DFT results

trigonal GaAl₂P₃(101̄0) [P31m], 17.3 Å thick by PBEsol+D3 (remark: doubtful: it includes the strain energy of another functional's geometry) -> surface energy σ 1.00 J/m²
Sc2Te3 [R-3c], (0001) surface, 9.9 Å film by PET-OMat-S+D3(BJ) (machine-learned potential) -> surface energy σ 0.17 J/m²
monoclinic Au₂GaTe₃(010) [Cc], 19.7 Å thick by WC (remark: doubtful: it includes the strain energy of another functional's geometry) -> surface energy σ 0.39 J/m²
tetragonal TaTi₂O₆(001) [P4₂/mnm], 4.5 Å thick by SevenNet-l3i5 (machine-learned potential) -> surface energy σ 1.54 J/m²